- S1 Se1 Te2 Zr2 [P3m1]: LDA density of states within about 0.2 eV of the Fermi level 0.221 states/eV per atom
- Ba2 O6 Ru1 Sn1 [P4/mmm]: PBE (remark: doubtful) density of states within about 0.2 eV of the Fermi level 0.330 states/eV per atom, largest spin moment on one atom 1.294 μB
- Pb1 Pt6 Sb1 [P4/mmm]: PBEsol density of states within about 0.2 eV of the Fermi level 0.569 states/eV per atom
- B2 TiRu [Pm-3m]: optB88-vdW density of states within about 0.2 eV of the Fermi level 0.282 states/eV per atom, mean Fermi velocity 6.422 10⁵ m/s, shear modulus (Hill average) 106.4 GPa, Young's modulus (Hill average) 275.0 GPa, elastic constant C11 418.6 GPa, elastic constant C12 121.4 GPa